DFT results

Within DD-RSH-CAM, Li_Al in B3 aluminium phosphide is found to have a nearest-neighbour distance dNN of Li (neighbour: P), charge +1 of 2.54 Å, a Li displacement from the ideal lattice site, charge state +1 of 0.08 Å, a nearest-neighbour distance dNN of Li (neighbour: P), charge 0 of 2.40 Å, a Li displacement from the ideal lattice site, charge state 0 of 0.07 Å, a nearest-neighbour distance dNN of Li (neighbour: P), charge -1 of 2.36 Å and a Li displacement from the ideal lattice site, charge state -1 of 0.04 Å.